formula & space group & method & Ni–Si nearest-neighbor distance [Å] & Pr–Ni nearest-neighbor distance [Å] \\
\hline
Ni9PrSi2 & I4_1/amd, #141 & r2SCAN & 2.32 & 3.03 \\